* monoclinic ordered NiGe0.75Si0.25(016) slab (space group P21/m), no spin: r2SCAN+rVV10 surface energy 1.84 J/m²
* monoclinic OsSn7Si16O48(10-2) slab (space group P2): r²SCAN surface energy 1.32 J/m²
* monoclinic Ga16Zn5Si3As24(100) slab (space group P2): r²SCAN surface energy 0.72 J/m²
* hexagonal Ru2Ba5O9I2(11-20) slab (space group P63mc): r2SCAN+rVV10 surface energy 0.85 J/m²
* CaCoGa5 (space group P4/mmm), (112) surface, no spin: r²SCAN surface energy 1.01 J/m²
* triclinic Sc15MnGdBa15O40(-111) slab (space group P1): r²SCAN surface energy 1.03 J/m²
* cubic TiSr2GeO6(311) slab (space group Fm-3m): r²SCAN surface energy 1.21 J/m²
* tetragonal lithium selenoindate (LiInSe2) (space group P-4m2), (001)-oriented surface: r2SCAN+rVV10 surface energy 0.49 J/m²